Q: What does ωB97M-V/SMD//B3LYP-D4 with no outer waters and a literature proton hydration energy give for the aqueous deprotonation step [CrO<sub>3</sub>(OH)]⁻ → [CrO<sub>4</sub>]²⁻ + H⁺ (remark: this method missed its lab check; the method's mean absolute error on like measurements is 4.1 log units)?
A: The pKa value at 25 °C is 10.0 and the Δ<sub>r</sub>G° at 25 °C is 56.9 kJ mol⁻¹.

Q: What does r2SCAN-D4/SMD//B3LYP-D4 with 12 explicit outer waters give for the aqueous deprotonation with ligand loss [Ga(C<sub>6</sub>H<sub>6</sub>O<sub>7</sub>)(H<sub>2</sub>O)<sub>4</sub>]⁺ → [Ga(C<sub>6</sub>H<sub>5</sub>O<sub>7</sub>)(H<sub>2</sub>O)<sub>3</sub>] + H<sub>2</sub>O + H⁺ (ligand, in any protonation state: citrate) (remark: the same calculation in ωB97M-V/SMD missed its lab check; the method's mean absolute error on like measurements is 2.6 log units)?
A: The pKa value at 25 °C is 2.1.

Task: estimate the ωB97M-V/SMD//B3LYP-D4 with 12 explicit outer waters result for the reaction [Ni(C<sub>3</sub>H<sub>4</sub>N<sub>2</sub>)(H<sub>2</sub>O)<sub>5</sub>]²⁺ ⇌ [Ni(C<sub>3</sub>H<sub>4</sub>N<sub>2</sub>)(OH)(H<sub>2</sub>O)<sub>4</sub>]⁺ + H⁺ in aqueous solution (ligand, in any protonation state: pyrazole) (remark: this method missed its lab check; the method's mean absolute error on like measurements is 1.6 log units).
Answer: pKa value at 25 °C 8.8 and Δ<sub>r</sub>G° at 25 °C 50.1 kJ mol⁻¹

Task: estimate the LC-ωPBE-D3(BJ)/SMD//B3LYP-D4 with no outer waters and a literature proton hydration energy result for the reaction [Pd(NH<sub>3</sub>)<sub>2</sub>(H<sub>2</sub>O)<sub>2</sub>]²⁺ ⇌ [Pd(NH<sub>3</sub>)<sub>2</sub>(OH)(H<sub>2</sub>O)]⁺ + H⁺ in aqueous solution (remark: the same calculation in ωB97M-V/SMD missed its lab check; the method's mean absolute error on like measurements is 4.1 log units).
Answer: pKa value at 25 °C 5.6

Q: What does LC-ωPBE-D3(BJ)/SMD//B3LYP-D4 with no outer waters and a literature proton hydration energy give for the aqueous equilibrium N2H6²⁺ ⇌ N2H5⁺ + H⁺ (ligand, in any protonation state: hydrazine) (remark: the same calculation in ωB97M-V/SMD missed its lab check; the method's mean absolute error on like measurements is 3.8 log units)?
A: The pKa value at 25 °C is -10.8.

Q: What does r2SCAN-D4/SMD//B3LYP-D4 with 12 explicit outer waters give for the acid ionization of [RuO<sub>3</sub>(OH)(H<sub>2</sub>O)] to [RuO<sub>4</sub>]⁻ and H⁺ with loss of H<sub>2</sub>O in aqueous solution (remark: the same calculation in ωB97M-V/SMD missed its lab check; the method's mean absolute error on like measurements is 2.6 log units; spin-contaminated)?
A: The pKa value at 25 °C is -1.2.

Q: What does r2SCAN-D4/SMD//B3LYP-D4 with 12 explicit outer waters give for the aqueous deprotonation with ligand loss [Sb(OH)<sub>2</sub>(H<sub>2</sub>O)<sub>2</sub>]⁺ → [Sb(OH)<sub>3</sub>] + H<sub>2</sub>O + H⁺ (remark: the same calculation in ωB97M-V/SMD missed its lab check; the method's mean absolute error on like measurements is 2.6 log units)?
A: The pKa value at 25 °C is 0.5.

Q: What does ωB97M-V/SMD//B3LYP-D4 with 12 explicit outer waters give for the aqueous deprotonation reaction [Co(C<sub>6</sub>H<sub>5</sub>O<sub>2</sub>)(H<sub>2</sub>O)<sub>4</sub>]⁺ → [Co(C<sub>6</sub>H<sub>4</sub>O<sub>2</sub>)(H<sub>2</sub>O)<sub>4</sub>] + H⁺ (ligand, in any protonation state: catecholate) (remark: this method missed its lab check; the method's mean absolute error on like measurements is 1.6 log units)?
A: The pKa value at 25 °C is 4.8 and the Δ<sub>r</sub>G° at 25 °C is 27.2 kJ mol⁻¹.

Task: estimate the PBE0-D3(BJ)/SMD//B3LYP-D4 with no outer waters and a literature proton hydration energy result for the aqueous equilibrium [Sc(H2O)7]³⁺ ⇌ [Sc(OH)(H2O)5]²⁺ + H2O + H⁺ (remark: the same calculation in ωB97M-V/SMD missed its lab check; the method's mean absolute error on like measurements is 4.1 log units).
Answer: pKa value at 25 °C -1.2

Q: What does ωB97M-V/SMD//B3LYP-D4 with no outer waters and a literature proton hydration energy give for the aqueous equilibrium [Pb(HO2)(H2O)4]⁺ ⇌ [Pb(HO2)(OH)(H2O)2] + H2O + H⁺ (ligand, in any protonation state: peroxide) (remark: this method missed its lab check; the method's mean absolute error on like measurements is 4.1 log units)?
A: The pKa value at 25 °C is 6.0 and the Δ<sub>r</sub>G° at 25 °C is 34.2 kJ mol⁻¹.

Q: What does r2SCAN-D4/SMD//B3LYP-D4 with 12 explicit outer waters give for the aqueous deprotonation reaction [Cu(H<sub>2</sub>PO<sub>4</sub>)(H<sub>2</sub>O)<sub>4</sub>]⁺ → [Cu(HPO<sub>4</sub>)(H<sub>2</sub>O)<sub>4</sub>] + H⁺ (ligand, in any protonation state: phosphate) (remark: the same calculation in ωB97M-V/SMD missed its lab check; the method's mean absolute error on like measurements is 2.6 log units)?
A: The pKa value at 25 °C is -2.8.

Task: estimate the PBE0-D3(BJ)/SMD//B3LYP-D4 with 12 explicit outer waters result for the aqueous equilibrium [Cu(OH)3(H2O)2]⁻ ⇌ [Cu(OH)4]²⁻ + H2O + H⁺ (remark: the same calculation in ωB97M-V/SMD missed its lab check; the method's mean absolute error on like measurements is 2.2 log units).
Answer: pKa value at 25 °C 11.3

Task: estimate the r2SCAN-D4/SMD//B3LYP-D4 with no outer waters and a literature proton hydration energy result for the deprotonation of [HfCl(OH)<sub>3</sub>(H<sub>2</sub>O)<sub>2</sub>] to [HfCl(OH)<sub>4</sub>(H<sub>2</sub>O)]⁻ and H⁺ in aqueous solution (remark: the same calculation in ωB97M-V/SMD missed its lab check; the method's mean absolute error on like measurements is 4.0 log units).
Answer: pKa value at 25 °C 7.2

Q: What does DLPNO-CCSD(T)/CBS//B3LYP-D4 plus ωB97M-V/SMD solvation with no outer waters and a literature proton hydration energy give for the aqueous equilibrium [Si(C6H6O7)(OH)3]⁻ ⇌ [Si(C6H5O7)(OH)3]²⁻ + H⁺ (ligand, in any protonation state: citrate) (remark: the same calculation in ωB97M-V/SMD missed its lab check; the method's mean absolute error on like measurements is 4.4 log units)?
A: The pKa value at 25 °C is 7.6.

Q: What does ωB97M-V/SMD//B3LYP-D4 with no outer waters and a literature proton hydration energy give for the aqueous equilibrium [Ge(OH)5]⁻ + H2O ⇌ [Ge(OH)6]²⁻ + H⁺ (remark: this method missed its lab check; the method's mean absolute error on like measurements is 4.1 log units)?
A: The pKa value at 25 °C is 19.0 and the Δ<sub>r</sub>G° at 25 °C is 108.3 kJ mol⁻¹.

Q: What does ωB97M-V/SMD//B3LYP-D4 with 12 explicit outer waters give for the aqueous equilibrium [V(H2O)6]²⁺ ⇌ [V(OH)(H2O)5]⁺ + H⁺ (remark: this method missed its lab check; the method's mean absolute error on like measurements is 1.6 log units)?
A: The pKa value at 25 °C is 8.3 and the Δ<sub>r</sub>G° at 25 °C is 47.7 kJ mol⁻¹.

Task: estimate the ωB97M-V/SMD//B3LYP-D4 with 12 explicit outer waters plus a DLPNO-CCSD(T) correction found without them result for the reaction [In(C<sub>5</sub>H<sub>7</sub>O<sub>2</sub>)(H<sub>2</sub>O)<sub>4</sub>]²⁺ ⇌ [In(C<sub>5</sub>H<sub>7</sub>O<sub>2</sub>)(OH)(H<sub>2</sub>O)<sub>3</sub>]⁺ + H⁺ in aqueous solution (ligand, in any protonation state: acetylacetonate) (remark: the same calculation in ωB97M-V/SMD missed its lab check; the method's mean absolute error on like measurements is 1.9 log units).
Answer: pKa value at 25 °C 4.4

Task: estimate the PBE0-D3(BJ)/SMD//B3LYP-D4 with no outer waters and a literature proton hydration energy result for the acid–base equilibrium [Ti(H<sub>2</sub>O)<sub>6</sub>]³⁺ ⇌ H⁺ + [Ti(OH)(H<sub>2</sub>O)<sub>5</sub>]²⁺ in aqueous medium (remark: the same calculation in ωB97M-V/SMD missed its lab check; the method's mean absolute error on like measurements is 4.1 log units).
Answer: pKa value at 25 °C -5.0

Task: estimate the PBE0-D3(BJ)/SMD//B3LYP-D4 with no outer waters and a literature proton hydration energy result for the aqueous equilibrium [LaF(H2O)8]²⁺ ⇌ [LaF(OH)(H2O)6]⁺ + H2O + H⁺ (remark: the same calculation in ωB97M-V/SMD missed its lab check; the method's mean absolute error on like measurements is 4.1 log units).
Answer: pKa value at 25 °C 14.1

Q: What does r2SCAN-D4/SMD//B3LYP-D4 with no outer waters and a literature proton hydration energy give for the deprotonation of [Ru(C<sub>6</sub>H<sub>5</sub>O<sub>7</sub>)(H<sub>2</sub>O)<sub>3</sub>] to [Ru(C<sub>6</sub>H<sub>5</sub>O<sub>7</sub>)(OH)(H<sub>2</sub>O)<sub>2</sub>]⁻ and H⁺ in aqueous solution (ligand, in any protonation state: citrate) (remark: the same calculation in ωB97M-V/SMD missed its lab check; the method's mean absolute error on like measurements is 4.0 log units)?
A: The pKa value at 25 °C is 4.4.

Q: What does ωB97M-V/SMD//B3LYP-D4 with 12 explicit outer waters give for the aqueous equilibrium HS⁻ ⇌ S²⁻ + H⁺ (ligand, in any protonation state: sulfide) (remark: the method's mean absolute error on like measurements is 1.1 log units)?
A: The pKa value at 25 °C is 21.0 and the Δ<sub>r</sub>G° at 25 °C is 119.7 kJ mol⁻¹.

Task: estimate the PBE0-D3(BJ)/SMD//B3LYP-D4 with 12 explicit outer waters result for the solution-phase equilibrium [Hf(OH)<sub>2</sub>(H<sub>2</sub>O)<sub>6</sub>]²⁺ ⇌ [Hf(OH)<sub>3</sub>(H<sub>2</sub>O)<sub>4</sub>]⁺ + H⁺ + H<sub>2</sub>O (solvent: water) (remark: the same calculation in ωB97M-V/SMD missed its lab check; the method's mean absolute error on like measurements is 2.2 log units).
Answer: pKa value at 25 °C -0.7

Task: estimate the ωB97M-V/SMD//B3LYP-D4 with no outer waters and a literature proton hydration energy result for the reaction [Ni(C<sub>6</sub>H<sub>5</sub>N<sub>3</sub>)(H<sub>2</sub>O)<sub>5</sub>]²⁺ ⇌ [Ni(C<sub>6</sub>H<sub>4</sub>N<sub>3</sub>)(H<sub>2</sub>O)<sub>5</sub>]⁺ + H⁺ in aqueous solution (ligand, in any protonation state: benzotriazole) (remark: this method missed its lab check; the method's mean absolute error on like measurements is 4.1 log units).
Answer: pKa value at 25 °C 5.0 and Δ<sub>r</sub>G° at 25 °C 28.8 kJ mol⁻¹

Task: estimate the LC-ωPBE-D3(BJ)/SMD//B3LYP-D4 with no outer waters and a literature proton hydration energy result for the aqueous equilibrium CH3N5 ⇌ CH2N5⁻ + H⁺ (ligand, in any protonation state: 5-aminotetrazolate) (remark: the same calculation in ωB97M-V/SMD missed its lab check; the method's mean absolute error on like measurements is 3.8 log units).
Answer: pKa value at 25 °C 11.1

Task: estimate the ωB97M-V/SMD//B3LYP-D4 with no outer waters and a literature proton hydration energy result for the aqueous equilibrium [CrO2F(OH)] ⇌ [CrO3F]⁻ + H⁺ (remark: this method missed its lab check; the method's mean absolute error on like measurements is 4.1 log units).
Answer: pKa value at 25 °C -8.7 and Δ<sub>r</sub>G° at 25 °C -49.9 kJ mol⁻¹

Task: estimate the r2SCAN-D4/SMD//B3LYP-D4 with 12 explicit outer waters result for the aqueous deprotonation step [Ni(C<sub>2</sub>H<sub>5</sub>O<sub>7</sub>P<sub>2</sub>)(H<sub>2</sub>O)<sub>4</sub>]⁻ → [Ni(C<sub>2</sub>H<sub>4</sub>O<sub>7</sub>P<sub>2</sub>)(H<sub>2</sub>O)<sub>4</sub>]²⁻ + H⁺ (ligand, in any protonation state: 1-hydroxyethane-1,1-diphosphonate) (remark: the same calculation in ωB97M-V/SMD missed its lab check; the method's mean absolute error on like measurements is 2.6 log units).
Answer: pKa value at 25 °C 8.2

Task: estimate the PBE0-D3(BJ)/SMD//B3LYP-D4 with no outer waters and a literature proton hydration energy result for the aqueous equilibrium [Au(NH3)2(H2O)2]³⁺ ⇌ [Au(NH3)2(OH)(H2O)]²⁺ + H⁺ (remark: the same calculation in ωB97M-V/SMD missed its lab check; the method's mean absolute error on like measurements is 4.1 log units).
Answer: pKa value at 25 °C -10.9

Q: What does r2SCAN-D4/SMD//B3LYP-D4 with no outer waters and a literature proton hydration energy give for the aqueous deprotonation step [BF<sub>3</sub>(OH)]⁻ → [BOF<sub>3</sub>]²⁻ + H⁺ (remark: the same calculation in ωB97M-V/SMD missed its lab check; the method's mean absolute error on like measurements is 4.0 log units)?
A: The pKa value at 25 °C is 28.2.

Task: estimate the ωB97M-V/SMD//B3LYP-D4 with no outer waters and a literature proton hydration energy result for the ionization equilibrium C<sub>7</sub>H<sub>6</sub>N<sub>2</sub> ⇌ H⁺ + C<sub>7</sub>H<sub>5</sub>N<sub>2</sub>⁻ (aqueous) (ligand, in any protonation state: benzimidazole) (remark: this method missed its lab check; the method's mean absolute error on like measurements is 3.0 log units).
Answer: pKa value at 25 °C 15.2 and Δ<sub>r</sub>G° at 25 °C 86.6 kJ mol⁻¹

Q: What does ωB97M-V/SMD//B3LYP-D4 with 12 explicit outer waters give for the aqueous equilibrium [MoF(H2O)5]²⁺ ⇌ [MoF(OH)(H2O)4]⁺ + H⁺ (remark: this method missed its lab check; the method's mean absolute error on like measurements is 1.6 log units)?
A: The pKa value at 25 °C is 5.9 and the Δ<sub>r</sub>G° at 25 °C is 33.8 kJ mol⁻¹.

Task: estimate the ωB97M-V/SMD//B3LYP-D4 with no outer waters and a literature proton hydration energy result for the aqueous equilibrium H2SO3 ⇌ HSO3⁻ + H⁺ (ligand, in any protonation state: sulfite) (remark: this method missed its lab check; the method's mean absolute error on like measurements is 3.0 log units).
Answer: pKa value at 25 °C -2.6 and Δ<sub>r</sub>G° at 25 °C -14.8 kJ mol⁻¹

Task: estimate the ωB97M-V/C-PCM//B3LYP-D4 with no outer waters and a literature proton hydration energy result for the aqueous deprotonation step [Cu(C<sub>2</sub>O<sub>4</sub>)(H<sub>2</sub>O)]⁻ → [Cu(C<sub>2</sub>O<sub>4</sub>)(OH)]²⁻ + H⁺ (ligand, in any protonation state: oxalate) (remark: the same calculation in ωB97M-V/SMD missed its lab check).
Answer: pKa value at 25 °C 12.2